First-principles data

## ordered W0.5Mo0.5IrCo2 [Amm2, orthorhombic], +1% biaxial strain in the (001) plane
PBEsol results
maximum distance from Ir to its first-shell neighbors: 2.727 angstrom
(001) out-of-plane strain: -0.728 %

## PtSn4-type IrSn4, -2.4% biaxial strain in the (010) plane
r²SCAN results
maximum distance from Ir to its first-shell neighbors: 2.747 angstrom
(010) out-of-plane strain: 1.915 %